CoCuRh4O8 (F-43m), -2.25% axial strain in the [001] direction by GGA-PBEsol => density 7.329 g/cm³, mean distance to the nearest neighbour 1.980 Å, shortest distance from Co to its first shell of neighbours 1.937 Å, longest distance from Co to its first shell of neighbours 1.937 Å, mean transverse strain 0.908 %
Cr4AlN3 (P63/mmc) by GGA-PBEsol => density 5.955 g/cm³, mean distance to the nearest neighbour 2.061 Å, lattice constant a 2.837 Å, lattice constant c 22.17 Å, mean distance from the Cr site to its first shell of neighbours 1.999 Å
ScYO3 (R32) by GGA-PBEsol => density 4.710 g/cm³, mean distance to the nearest neighbour 2.139 Å, lattice constant a 5.545 Å, lattice constant c 14.45 Å, mean distance from the Y site to its 6 nearest neighbours 2.263 Å [experimental value: ScYO3 (perovskite, Pnma): density 4.931 g/cm³ (from unit-cell volume)]
ZrBrCl (P4/nmm) by GGA-PBE => density 4.939 g/cm³, mean distance to the nearest neighbour 2.796 Å, lattice constant a 4.642 Å, lattice constant c 6.446 Å, mean distance from the Zr site to its 8 nearest neighbours 2.829 Å
HfZr2SiO8 (Amm2) by GGA-PBE => density 6.443 g/cm³, mean distance to the nearest neighbour 1.923 Å, lattice constant a 3.653 Å, lattice constant b 6.662 Å, lattice constant c 10.95 Å, mean distance from the Si site to its 4 nearest neighbours 1.827 Å
Zr4Ta4SiCN4 (C222) by GGA-PBEsol => density 10.22 g/cm³, mean distance to the nearest neighbour 2.177 Å, lattice constant a 6.552 Å, lattice constant b 8.911 Å, lattice constant c 6.596 Å, mean distance from the Zr site to its 5 nearest neighbours 2.294 Å
SrSi2 (P-3m1) by GGA-PBEsol => density 3.478 g/cm³, mean distance to the nearest neighbour 2.653 Å, lattice constant a 3.966 Å, lattice constant c 5.039 Å, mean distance from the Sr site to its 6 nearest neighbours 3.133 Å [experimental value: SrSi2 (phase not stated): density 3.35 g/cm³ (cubic)]
Ba5Si3 (I4/mcm) by GGA-PBE => density 4.234 g/cm³, mean distance to the nearest neighbour 3.227 Å, lattice constant a 8.488 Å, lattice constant c 16.79 Å, mean distance from the Ba site to its first shell of neighbours 3.525 Å